formula, theory, remark, activation energy for migration of the Ni interstitial or interstitialcy along [11-1] [eV]
diffusive transport of nickel along the Σ3[1-10](112) symmetric tilt GB in aluminum (fcc), GGA-PBEsol, the same calculation in r2SCAN missed its lab check; may depend on the cell's width, 1.43